{"compound": "chalcopyrite AlAgS₂", "space_group": "I4̄2d", "method": "AMSET without the carriers' screening of phonons (r2SCAN's bands fitted to HSE06's, with spin-orbit coupling)", "fraction of electron scattering due to polar phonons in the pure crystal at 600 K [%]": 92, "AMSET peak σS² along the most favourable axis divided by σS² along the least favourable axis at equal n-type doping and 600 K": 1.0, "(S²σ)_max along the best-performing axis (n-type, T = 600 K, AMSET) [μW/(cm K²)]": 4.0, "electrical conductivity at an electron concentration of 10¹⁹ cm⁻³ and 600 K (AMSET) [S/cm]": 81, "AMSET carrier mobility at an n-type doping level of 10¹⁹ cm⁻³ and T = 600 K [cm² V⁻¹ s⁻¹]": 51}
{"compound": "CsInI₂ (cesium indium iodide)", "space_group": "P2₁/c", "method": "AMSET without the carriers' screening of phonons (r2SCAN's bands fitted to HSE06's, with spin-orbit coupling)", "fraction of electron scattering due to polar phonons in the pure crystal at 600 K [%]": 98, "AMSET peak σS² along the most favourable axis divided by σS² along the least favourable axis at equal n-type doping and 600 K": 22.1, "(S²σ)_max along the best-performing axis (n-type, T = 600 K, AMSET) [μW/(cm K²)]": 2.5, "electrical conductivity at an electron concentration of 10¹⁹ cm⁻³ and 600 K (AMSET) [S/cm]": 4, "AMSET carrier mobility at an n-type doping level of 10¹⁹ cm⁻³ and T = 600 K [cm² V⁻¹ s⁻¹]": 2}
{"compound": "Sr₃P₂ (strontium phosphide)", "space_group": "I4̄2d", "method": "AMSET without the carriers' screening of phonons (r2SCAN's bands fitted to HSE06's, with spin-orbit coupling)", "fraction of electron scattering due to polar phonons in the pure crystal at 600 K [%]": 95, "AMSET peak σS² along the most favourable axis divided by σS² along the least favourable axis at equal n-type doping and 600 K": 2.8, "(S²σ)_max along the best-performing axis (n-type, T = 600 K, AMSET) [μW/(cm K²)]": 2.2, "electrical conductivity at an electron concentration of 10¹⁹ cm⁻³ and 600 K (AMSET) [S/cm]": 20, "AMSET carrier mobility at an n-type doping level of 10¹⁹ cm⁻³ and T = 600 K [cm² V⁻¹ s⁻¹]": 13}
{"compound": "Cu₂InAlSe₄ (copper indium aluminum selenide)", "space_group": "I4̄", "method": "AMSET without the carriers' screening of phonons (r2SCAN's bands fitted to HSE06's, with spin-orbit coupling)", "fraction of electron scattering due to polar phonons in the pure crystal at 600 K [%]": 94, "AMSET peak σS² along the most favourable axis divided by σS² along the least favourable axis at equal n-type doping and 600 K": 1.2, "(S²σ)_max along the best-performing axis (n-type, T = 600 K, AMSET) [μW/(cm K²)]": 7.4, "electrical conductivity at an electron concentration of 10¹⁹ cm⁻³ and 600 K (AMSET) [S/cm]": 265, "AMSET carrier mobility at an n-type doping level of 10¹⁹ cm⁻³ and T = 600 K [cm² V⁻¹ s⁻¹]": 165}
{"compound": "Na₂AuP (sodium gold phosphide)", "space_group": "Cmcm", "method": "AMSET without the carriers' screening of phonons (r2SCAN's bands fitted to HSE06's, with spin-orbit coupling)", "fraction of electron scattering due to polar phonons in the pure crystal at 600 K [%]": 97, "AMSET peak σS² along the most favourable axis divided by σS² along the least favourable axis at equal n-type doping and 600 K": 10.1, "(S²σ)_max along the best-performing axis (n-type, T = 600 K, AMSET) [μW/(cm K²)]": 35.2, "electrical conductivity at an electron concentration of 10¹⁹ cm⁻³ and 600 K (AMSET) [S/cm]": 120, "AMSET carrier mobility at an n-type doping level of 10¹⁹ cm⁻³ and T = 600 K [cm² V⁻¹ s⁻¹]": 75}
{"compound": "chalcopyrite MgSiP2", "space_group": "I-42d", "method": "AMSET without the carriers' screening of phonons (r2SCAN's bands fitted to HSE06's, with spin-orbit coupling)", "fraction of electron scattering due to polar phonons in the pure crystal at 600 K [%]": 93, "AMSET peak σS² along the most favourable axis divided by σS² along the least favourable axis at equal n-type doping and 600 K": 1.2, "(S²σ)_max along the best-performing axis (n-type, T = 600 K, AMSET) [μW/(cm K²)]": 11.6, "electrical conductivity at an electron concentration of 10¹⁹ cm⁻³ and 600 K (AMSET) [S/cm]": 108, "AMSET carrier mobility at an n-type doping level of 10¹⁹ cm⁻³ and T = 600 K [cm² V⁻¹ s⁻¹]": 67}
{"compound": "Mg₂SeS", "space_group": "P4̄m2", "method": "AMSET without the carriers' screening of phonons (r2SCAN's bands fitted to HSE06's, with spin-orbit coupling)", "fraction of electron scattering due to polar phonons in the pure crystal at 600 K [%]": 95, "AMSET peak σS² along the most favourable axis divided by σS² along the least favourable axis at equal n-type doping and 600 K": 1.1, "(S²σ)_max along the best-performing axis (n-type, T = 600 K, AMSET) [μW/(cm K²)]": 3.0, "electrical conductivity at an electron concentration of 10¹⁹ cm⁻³ and 600 K (AMSET) [S/cm]": 51, "AMSET carrier mobility at an n-type doping level of 10¹⁹ cm⁻³ and T = 600 K [cm² V⁻¹ s⁻¹]": 32}
{"compound": "LiZnInF₆ (lithium zinc indium fluoride)", "space_group": "P321", "method": "AMSET without the carriers' screening of phonons (r2SCAN's bands fitted to HSE06's, with spin-orbit coupling)", "fraction of electron scattering due to polar phonons in the pure crystal at 600 K [%]": 99, "AMSET peak σS² along the most favourable axis divided by σS² along the least favourable axis at equal n-type doping and 600 K": 1.1, "(S²σ)_max along the best-performing axis (n-type, T = 600 K, AMSET) [μW/(cm K²)]": 1.2, "electrical conductivity at an electron concentration of 10¹⁹ cm⁻³ and 600 K (AMSET) [S/cm]": 7, "AMSET carrier mobility at an n-type doping level of 10¹⁹ cm⁻³ and T = 600 K [cm² V⁻¹ s⁻¹]": 5}
{"compound": "MgAg₂GeSe₄", "space_group": "I4̄", "method": "AMSET without the carriers' screening of phonons (r2SCAN's bands fitted to HSE06's, with spin-orbit coupling)", "fraction of electron scattering due to polar phonons in the pure crystal at 600 K [%]": 94, "AMSET peak σS² along the most favourable axis divided by σS² along the least favourable axis at equal n-type doping and 600 K": 1.0, "(S²σ)_max along the best-performing axis (n-type, T = 600 K, AMSET) [μW/(cm K²)]": 4.7, "electrical conductivity at an electron concentration of 10¹⁹ cm⁻³ and 600 K (AMSET) [S/cm]": 154, "AMSET carrier mobility at an n-type doping level of 10¹⁹ cm⁻³ and T = 600 K [cm² V⁻¹ s⁻¹]": 96}
{"compound": "CaLi₂GeO₄", "space_group": "I4̄2m", "method": "AMSET without the carriers' screening of phonons (r2SCAN's bands fitted to HSE06's, with spin-orbit coupling)", "fraction of electron scattering due to polar phonons in the pure crystal at 600 K [%]": 90, "AMSET peak σS² along the most favourable axis divided by σS² along the least favourable axis at equal n-type doping and 600 K": 1.3, "(S²σ)_max along the best-performing axis (n-type, T = 600 K, AMSET) [μW/(cm K²)]": 1.8, "electrical conductivity at an electron concentration of 10¹⁹ cm⁻³ and 600 K (AMSET) [S/cm]": 15, "AMSET carrier mobility at an n-type doping level of 10¹⁹ cm⁻³ and T = 600 K [cm² V⁻¹ s⁻¹]": 9}
{"compound": "Ag₂GaAlS₄ (silver gallium aluminum sulfide)", "space_group": "I4̄", "method": "AMSET without the carriers' screening of phonons (r2SCAN's bands fitted to HSE06's, with spin-orbit coupling)", "fraction of electron scattering due to polar phonons in the pure crystal at 600 K [%]": 92, "AMSET peak σS² along the most favourable axis divided by σS² along the least favourable axis at equal n-type doping and 600 K": 1.0, "(S²σ)_max along the best-performing axis (n-type, T = 600 K, AMSET) [μW/(cm K²)]": 4.2, "electrical conductivity at an electron concentration of 10¹⁹ cm⁻³ and 600 K (AMSET) [S/cm]": 93, "AMSET carrier mobility at an n-type doping level of 10¹⁹ cm⁻³ and T = 600 K [cm² V⁻¹ s⁻¹]": 58}
{"compound": "MgZn₃Se₄ (magnesium zinc selenide)", "space_group": "I4̄2m", "method": "AMSET without the carriers' screening of phonons (r2SCAN's bands fitted to HSE06's, with spin-orbit coupling)", "fraction of electron scattering due to polar phonons in the pure crystal at 600 K [%]": 97, "AMSET peak σS² along the most favourable axis divided by σS² along the least favourable axis at equal n-type doping and 600 K": 1.0, "(S²σ)_max along the best-performing axis (n-type, T = 600 K, AMSET) [μW/(cm K²)]": 3.9, "electrical conductivity at an electron concentration of 10¹⁹ cm⁻³ and 600 K (AMSET) [S/cm]": 136, "AMSET carrier mobility at an n-type doping level of 10¹⁹ cm⁻³ and T = 600 K [cm² V⁻¹ s⁻¹]": 85}
{"compound": "MgZn₂S₃ (magnesium zinc sulfide)", "space_group": "Cmc2₁", "method": "AMSET without the carriers' screening of phonons (r2SCAN's bands fitted to HSE06's, with spin-orbit coupling)", "fraction of electron scattering due to polar phonons in the pure crystal at 600 K [%]": 95, "AMSET peak σS² along the most favourable axis divided by σS² along the least favourable axis at equal n-type doping and 600 K": 1.1, "(S²σ)_max along the best-performing axis (n-type, T = 600 K, AMSET) [μW/(cm K²)]": 3.6, "electrical conductivity at an electron concentration of 10¹⁹ cm⁻³ and 600 K (AMSET) [S/cm]": 72, "AMSET carrier mobility at an n-type doping level of 10¹⁹ cm⁻³ and T = 600 K [cm² V⁻¹ s⁻¹]": 45}
{"compound": "Cu₂SrGeSe₄", "space_group": "Ama2", "method": "AMSET without the carriers' screening of phonons (r2SCAN's bands fitted to HSE06's, with spin-orbit coupling)", "fraction of electron scattering due to polar phonons in the pure crystal at 600 K [%]": 97, "AMSET peak σS² along the most favourable axis divided by σS² along the least favourable axis at equal n-type doping and 600 K": 3.0, "(S²σ)_max along the best-performing axis (n-type, T = 600 K, AMSET) [μW/(cm K²)]": 12.9, "electrical conductivity at an electron concentration of 10¹⁹ cm⁻³ and 600 K (AMSET) [S/cm]": 26, "AMSET carrier mobility at an n-type doping level of 10¹⁹ cm⁻³ and T = 600 K [cm² V⁻¹ s⁻¹]": 16}
{"compound": "spinel Sc₂ZnSe₄", "method": "AMSET without the carriers' screening of phonons (r2SCAN's bands fitted to HSE06's, with spin-orbit coupling)", "fraction of electron scattering due to polar phonons in the pure crystal at 600 K [%]": 100, "AMSET peak σS² along the most favourable axis divided by σS² along the least favourable axis at equal n-type doping and 600 K": 1.0, "(S²σ)_max along the best-performing axis (n-type, T = 600 K, AMSET) [μW/(cm K²)]": 4.0, "electrical conductivity at an electron concentration of 10¹⁹ cm⁻³ and 600 K (AMSET) [S/cm]": 70, "AMSET carrier mobility at an n-type doping level of 10¹⁹ cm⁻³ and T = 600 K [cm² V⁻¹ s⁻¹]": 43}
{"compound": "chalcopyrite CuBSe₂", "space_group": "I4̄2d", "method": "AMSET without the carriers' screening of phonons (r2SCAN's bands fitted to HSE06's, with spin-orbit coupling)", "fraction of electron scattering due to polar phonons in the pure crystal at 600 K [%]": 91, "AMSET peak σS² along the most favourable axis divided by σS² along the least favourable axis at equal n-type doping and 600 K": 1.3, "(S²σ)_max along the best-performing axis (n-type, T = 600 K, AMSET) [μW/(cm K²)]": 49.5, "electrical conductivity at an electron concentration of 10¹⁹ cm⁻³ and 600 K (AMSET) [S/cm]": 150, "AMSET carrier mobility at an n-type doping level of 10¹⁹ cm⁻³ and T = 600 K [cm² V⁻¹ s⁻¹]": 93}